First-principles data

At the PBEsol Born charges level, the cell's unreacted Si-H bonds (8, held in place) around the step SiH2Cl* → SiH* + HCl(g) (at two bonded surface atoms (Ge-SiH2Cl and Ge-H)) on otherwise H-terminated Si(110) (1.3 nm² per periodic cell) (remark: not checked against measurements; the product may have lower forms; rough, from few k-points) shows a post-reaction IR intensity summed over their stretching modes, with the field perpendicular to the surface of 39 km/mol.
According to PBEsol Born charges, the cell's unreacted O-H bonds (5, held in place) around the step O-H* + SiH2I2 → O-SiH2I* + HI on low-cristobalite SiO2(101) (single-silanol coverage: 4.9 nm⁻²) (1.6 nm² per periodic cell) (remark: not checked against measurements; rough, from few k-points) has a total stretching-mode intensity I_IR before the reaction step (surface-normal field) of 34 km/mol.